CF₄ adsorbate on a clean MgO(100) substrate (molecular adsorption, coverage 0.71 nm⁻²) was studied in r²SCAN+rVV10, where its minimum F-Mg distance between adsorbate F and surface Mg equals 2.63 Å and its largest Δd(C-F) on adsorption equals -0.006 Å. the Σ29 (520)[001] symmetric tilt grain boundary in diamond-cubic Ge was studied in r²SCAN (remark: not checked against measurements), where its single-crystal cleavage work parallel to the boundary planes equals 2.38 J/m^2.